DFT results

Cu2GaBTe4 (I-4), -1% uniaxial strain along [100] by TASK → theoretical band gap 1.3 eV
Na₂SrSnI₆ (R3) by r2SCAN → theoretical band gap 3.3 eV
B₂NP (P3m1), at 16 GPa by HSE06 → theoretical band gap 0.6 eV
InAl2GaAs2Sb2 (Pm), +0.75% biaxial strain in the (010) plane by HSE06 → theoretical band gap 0.7 eV
Li₃AgBr₄ (I4̄2m) by LDA → theoretical band gap 3.2 eV
BiSbV2O8 (P2), +3% biaxial strain in the (100) plane by WC → theoretical band gap 2.4 eV
Co₂Si₂Ge (P3̄m1) by LDA → theoretical band gap 0.0 eV
NaGeAs (R3m), on the lattice of NaGeP by PBEsol → theoretical band gap 0.4 eV